First-principles data

DFT (r2SCAN) predicts that O_i near the SiO2/4H-SiC interface, polar (0001) and (000-1) faces (depth 4.9 Å into 4H-SiC measured from interface 2, the (000-1) C face of 4H-SiC facing SiO2, 1 C and 2 Si bonding partners at charge +2, 3 Si at charge -2) (remark: one site in one model; shallow levels aren't counted) has a stable charge state in the p-type limit (E_F at the top of the 4H-SiC valence band) of 0.00 e and a stable charge state for E_F at the 4H-SiC conduction band minimum of -2 e.